AlSc in Pm-3m by PBEsol on rescaled r2SCAN geometries (remark: not checked against measurements) => bulk Sharvin conductance per unit area in the [010] direction at room temperature 0.372 ×10¹⁵ S/m²